Computed values

[DFT-PBE] Bi2Te2S, 2D form: ionization potential (IP) = 5.49 eV
[HSE06@PBE] WMoS4 (space group Pmmn, no. 59), 2D form, 2 layers: ionization potential (IP) = 5.56 eV
[LAK] Ag2CO3 (space group P21/m), (001) surface, 15.0 Å film: ionization potential (IP) = 6.43 eV
[HSE06@PBE] 2H-tungsten telluride (space group P63/mmc, no. 194), 2D form, 2 layers: ionization potential (IP) = 4.77 eV
[DFT (LDA)] Mg4SSe3 (space group P-6m2), (11-20) surface, 6.7 Å film: ionization potential (IP) = 5.72 eV
[DFT-PBEsol] zinc silicon diphosphide (space group R3m, no. 160), (11-20) surface, 3.8 Å film: ionization potential (IP) = 5.87 eV
[DFT-r2SCAN] MoSTe, sheet (remark: doubtful): ionization potential (IP) = 6.07 eV
[LAK] BaCP2 (space group R-3m), (10-10) surface, 9.0 Å film: ionization potential (IP) = 4.67 eV
[DFT-PBEsol] niobia (space group Pmmn, no. 59), (010) surface, 6.4 Å film: ionization potential (IP) = 5.73 eV [expt.: Nb2O5 (phase not stated): ionisation energy = 7.79 eV]
[DFT-PBEsol] zinc(II) selenide, thin (110)-oriented layer, about 8 Å thick: ionization potential (IP) = 5.70 eV
[DFT-PBE] Ge7Si (space group C2/m, no. 12), (001) surface, 8.0 Å film, hydrogen-capped: ionization potential (IP) = 4.10 eV
[DFT-PBE] antifluorite dirubidium selenide, (110) surface, 17.2 Å film: ionization potential (IP) = 3.37 eV
[rSCAN] Cs2NaScF6 (space group Fm-3m, no. 225), (110) surface, 6.1 Å film: ionization potential (IP) = 8.10 eV
[DFT-PBEsol] GeSiO4 (space group P21, no. 4), (001) surface, 21.1 Å film: ionization potential (IP) = 8.08 eV
[PBE+D3] indium(II) sulfide, 2D form: ionization potential (IP) = 5.74 eV
[WC] SnBiSbTe4 (space group R3m, no. 160), 2D form, 1 layer (remark: doubtful): ionization potential (IP) = 5.04 eV
[DFT-PBEsol] wurtzite boron nitride, (11-20) surface, 3.8 Å film: ionization potential (IP) = 6.25 eV
[PBE0@PBE] SnSSe (space group P3m1), sheet, 2 layers: ionization potential (IP) = 7.10 eV
[DFT-HSE06] hafnium titanate (space group I41md, no. 109), (110) surface, 9.4 Å film: ionization potential (IP) = 8.68 eV
[PBE+D3(BJ)] orthorhombic KO4Cl, (001) surface, 10.9 Å film: ionization potential (IP) = 7.45 eV
[DFT-PBE] Ge2N2O (space group Cmc21, no. 36), (010) surface, 8.7 Å film: ionization potential (IP) = 6.53 eV
[DFT-PBE] wurtzite zinc(II) sulfide, (11-20) surface, 5.8 Å film: ionization potential (IP) = 6.25 eV [expt.: ZnS (phase not stated): ionisation energy = 7.5 eV]
[PBE+D3(BJ)] WSSe (space group R3m, no. 160), 2D form, 2 layers (remark: doubtful): ionization potential (IP) = 4.33 eV
[DFT (LDA)] cadmium monoantimonide (space group Pbca, no. 61), (001) surface, 4.4 Å film: ionization potential (IP) = 4.67 eV
[DFT-PBEsol] chromium(III) bromide, 2D form: ionization potential (IP) = 6.10 eV
[HSEsol] InGa2Al3Te6, 2D form (remark: doubtful): ionization potential (IP) = 5.62 eV
[revPBE] rutile hafnium dioxide, (110) surface, 10.4 Å film: ionization potential (IP) = 6.76 eV
[HSEsol] Sb2SeTe2, neutral Sb vacancy (V_Sb) in a sheet, 35-atom cell (remark: doubtful): ionization potential (IP) = 5.37 eV
[DFT-HSE06] SnSi5 (space group Imm2, no. 44), (010) surface, 11.9 Å film, hydrogen-capped: ionization potential (IP) = 4.63 eV
[PBE+D3(BJ)] 4H-lead diiodide, 2D form, 1 layer: ionization potential (IP) = 6.33 eV
[DFT-PBEsol] SnCdSeTe (space group R3m, no. 160), (11-20) surface, 8.7 Å film: ionization potential (IP) = 4.78 eV
[HSE06@PBE] zirconium(IV) molybdate (space group P-3m1, no. 164), 2D form, 1 layer: ionization potential (IP) = 9.99 eV